First-principles data

At the GGA-PBE level, LiSc2Al2Si2 (space group C2/m) shows a ΔH_f of -0.49 eV atom⁻¹.